Simulation summary

A surface Si atom (bonded to 4 Ni and Si, and to Cl of the adsorbate; 0.1 Å above the adsorbate-free surface's top heavy atom) beside reacted MoOCl4 (split into Cl3MoO (on Ni and Si) and Cl (on Si)) on bare NiSi(010), in the setting Pnma, whose b is the shortest axis (coverage 0.89 per nm²) was studied in r2SCAN+rVV10 (remark: the thin slab distorts; the surface is metastable, as it has a lower form; other products may be lower), where its smallest bond length d(Si–Ni) equals 2.26 Å, its longest Si–Ni bond length equals 2.44 Å, its internuclear distance of the silicon-silicon bond equals 2.54 Å and its Si(surface)-Cl(adsorbate) bond distance equals 2.08 Å.